First-principles data

Task: estimate the PBE+D3(BJ) result for PtO2 (platinum(IV) oxide) [P6_3mc, #186] (ε = -3% along [1-100], all other strain components zero).
Answer: energy relative to the unstrained structure 12.29 meV/atom and uniaxial tensile stress (negative in compression) -10.40 GPa

Task: estimate the PBE result for MgZnO2 [P3m1] (P3m1 order with 25% unlike pairs).
Answer: lattice constant a 3.299 Å, c lattice constant 10.41 Å, density 4.119 g/cc and mean nearest-neighbor separation 1.996 Å

Task: estimate the revPBE+D3(BJ) result for ordered InSe0.25S0.75 [P-6m2, #187].
Answer: calculated VBM–CBM gap 0.83 eV

Q: What does PBEsol give for FeCo2PtNi4 [P4mm, #99]?
A: The total magnetic moment per atom is 1.14 Bohr magnetons per atom.

Task: estimate the PBEsol result for In3Al2NP4 [R3m, #160].
Answer: E_form -0.28 eV/atom

Task: estimate the PBEsol result for ordered Mg0.5Zn0.5Se [P3m1, #156] (biaxially strained by -1.6% in the (0001) plane).
Answer: lowest zone-center optical phonon frequency (negative if imaginary) 49.66 cm^-1 and direction-averaged optical dielectric constant 5.971

Q: What does PBE give for Ge3C2 [Cm, #8] (biaxially strained by +0.75% in the (001) plane)?
A: The density of states within about 0.2 eV of the Fermi energy is 0.231 states/eV per atom, the energy relative to the unstrained structure is 0.528 meV/atom and the average in-plane stress (σxx + σyy)/2 (tensile > 0) is 1.090 GPa.

Task: estimate the MACE-MPA-0 (machine-learned potential) result for ordered In0.5Sc0.5N [P3m1, #156].
Answer: C44 42.96 GPa

Task: estimate the PBEsol result for IrAl7 [C2/m, #12] (pressurized to 3 GPa).
Answer: atomic volume 14.8 Å3/atom

Q: What does rev-vdW-DF2 give for ordered TaSe1.25S0.75 [Cm, #8]?
A: The atomic volume is 21.2 Å3/atom.

Q: What does PBE give for WN (tungsten mononitride) [P-62m, #189]?
A: The calculated VBM–CBM gap is 0.00 eV.

Q: What does PBEsol give for SnSi7C8 [R3m] (+2.25% shear strain between [11-20] and [1-100])?
A: The mean nearest-neighbor separation is 1.892 Å, the distance from silicon to the closest atom in its first coordination shell is 1.842 Å and the longest Si bond length in the first coordination shell is 1.928 Å.